Formula	Symmetry	Functional	Intensity reflection coefficient at 450 nm [%]	Intensity reflection coefficient at 550 nm [%]	Intensity reflection coefficient at 633 nm [%]	Intensity reflection coefficient at 650 nm [%]
CaLa2Mg	P4/mmm	r²SCAN	54	61	65	65
HgOSc3	Pm-3m	r²SCAN	51	60	59	58
Ba2InGa2	C2/c	r²SCAN	49	53	54	54
NbSc<sub>2</sub>C<sub>2</sub>	R-3m	r²SCAN	32	41	47	49